Calculated properties

With GFN1-xTB (tight binding), we obtain for Ag₇Cu (P4/mmm, #123) an average volume per atom of 18.3 Å³ per atom.